Calculated properties

Q: What does PBEsol + non-self-consistent spin-orbit coupling on rescaled r2SCAN geometries give for an unsupported 1.3-nm-thick nanosheet with (0001) faces, made of tantalum nitride TaN (P-6m2) (9 atomic layers thick, Ta-terminated top and bottom, top side covered with 6.7 ordered N adatoms per nm², current in the [11-20] direction at 300 K) (remark: not checked against measurements; a slightly lower magnetic state may exist)?
A: The ballistic conductance per unit width is 7.60 G₀/nm, the ballistic conductance per unit cross-sectional area is 0.456 ×10¹⁵ S/m², the ballistic conductance per unit area relative to bulk is 24.0 and the ratio of electrical conductivity to that of the bulk for a common constant relaxation time is 23.0.